Computed values

Formula  Case  Functional  Remark  Binding energy to the surface (negative if bound) [eV]
SF6 adsorbed on amorphous InGaZnO4 with 6.9 OH per nm²  coverage 0.86 per nm², intact  rev-vdW-DF2//r²SCAN+rVV10  not checked against measurements; one small patch, and a learned potential made the glass; the surface is metastable, as it has a lower form  -0.27